Simulation summary

rhombohedral Ba1 Cu1 Ge1 Sr1(112̄0) in R3m, #160, 10.8 Å film / r2SCAN+rVV10 / workfunction: 2.73 eV
tetragonal C1 N4 Nb4 Ta1(110) in I4mm, #107, 4.4 Å film / DFT (r2SCAN) / workfunction: 3.00 eV
orthorhombic Ir1 Ni1 Y2(010) in Amm2, #38, 5.8 Å film / DFT (r2SCAN) / workfunction: 3.69 eV
rhombohedral Ag1 Cu8(0001) in R3̄, #148, 18.8 Å film / SOGGA / workfunction: 4.81 eV
full-Heusler TiRu₂Ge(110), 8.5 Å film / DFT (PBEsol) / workfunction: 4.44 eV
cubic Rh1 Sr2(110) in Fm3̄m, #225, 10.2 Å film / SCAN+rVV10 / workfunction: 2.90 eV
tetragonal Sn1 Te3(001) in P4/nmm, #129, 12.9 Å film / hybrid DFT (HSE06) / workfunction: 5.10 eV
rhombohedral Ge4 Ti6 Zr1(0001) in R3̄m, #166, 7.0 Å film / DFT (PBEsol) / workfunction: 4.67 eV
tetragonal Nb1 Si2 Ta2(100) in P4/mbm, #127, 6.7 Å film / DFT (r2SCAN) / workfunction: 4.51 eV
hexagonal Ag1 Ge1 Sc1(112̄0) in P6̄m2, #187, 4.3 Å film / optPBE-vdW / workfunction: 4.36 eV
monoclinic Mo1 Te4 V1 in Cm, #8, 2D sheet, 2 layers / HISS+SOC (remark: doubtful) / workfunction: 5.12 eV
rhombohedral Co1 Si1 V1(112̄0) in R3̄m, #166, 3.7 Å film / DFT (PBEsol) / workfunction: 4.11 eV
rhombohedral Ag1 W6(112̄0) in R3̄, #148, 11.9 Å film / DFT (PBEsol) / workfunction: 4.73 eV
rhombohedral Co3 Ni3 W2(101̄0) in R32, #155, 7.7 Å film / WC (remark: doubtful) / workfunction: 4.42 eV
LaYBi in I4/mmm, (100) surface, 8.9 Å film / hybrid DFT (HSE06) / workfunction: 3.09 eV
trigonal C1 Hf1 N1 Zr1(112̄0) in P3m1, #156, 4.8 Å film / DFT (r2SCAN) / workfunction: 3.40 eV
Ba1 Cu1 Sr2, film with its surfaces parallel to the (112̄0) planes, about 9 Å thick (on the ordered crystal's own axes), with Ca for the outermost Ba / DFT (PBEsol) / workfunction: 2.72 eV
tetragonal Au1 Ni1 Pd2(110) in P4/mmm, #123, 3.9 Å film / hybrid DFT (HSE06) (remark: doubtful: the cells may be in different spin or electronic states, so their differences needn't come from the stated change) / workfunction: 5.08 eV
orthorhombic O1 Si1 Ti3(110) in Cmcm, #63, 9.0 Å film / DFT (PBEsol) / workfunction: 3.68 eV
La3Ag2Zn in P4/mmm, (101) surface, 10.6 Å film / hybrid DFT (HSE06) / workfunction: 2.91 eV
Mo2 S5 Se1 Ti1, substitutional I on the S site (site 1 of 5) in a sheet, 1 in 15 / DFT-LDA (remark: doubtful) / workfunction: 5.68 eV
tetragonal Ca1 Cu2 Mg2(100) in I4/mmm, #139, 4.2 Å film / DFT (PBEsol) (remark: doubtful) / workfunction: 3.38 eV
In2 Mg1 Sc3, film with its surfaces parallel to the (110) planes, about 8 Å thick, with Tl for the outermost In / HSEsol / workfunction: 4.07 eV
Ta5Ru in P4/mmm, (110) surface, 9.1 Å film / r2SCAN+SOC / workfunction: 4.68 eV
tetragonal Al1 Y8(110) in I4/mmm, #139, 14.8 Å film / DFT (PBEsol) / workfunction: 3.06 eV
tetragonal Ga1 Sc2 Sn3(101) in I4₁/amd, #141, 8.2 Å film / r2SCAN+D3(BJ) / workfunction: 3.70 eV
orthorhombic In3 Ir1(100) in Pnma, #62, 7.5 Å film / HSEsol / workfunction: 4.12 eV
hexagonal Bi2 Co1 In6(101̄0) in P6̄2m, #189, 20.7 Å film / r2SCAN+rVV10 / workfunction: 4.32 eV
monoclinic Au3 Co1 Ni2 Sn6(100) in C2/m, #12, 12.7 Å film / r2SCAN+rVV10 / workfunction: 4.70 eV
La3IrNi2Sn3 in P-62m, (10-10) surface, 19.2 Å film / r2SCAN+rVV10 / workfunction: 2.74 eV
tetragonal Co4 Cu1 Pt5(101) in P4/mmm, #123, 10.6 Å film / hybrid DFT (HSE06) / workfunction: 4.69 eV
orthorhombic Ru1 V4 W1(100) in Cmmm, #65, 6.3 Å film / DFT (r2SCAN) / workfunction: 4.78 eV